## hexagonal LaPdAl (space group P-6m2)
r2SCAN+SOC results
mean atomic volume: 23.7 A^3/atom

## cubic Li2PtH6 (space group Fm-3m)
GGA-PBEsol results
low-frequency dielectric constant: 10.9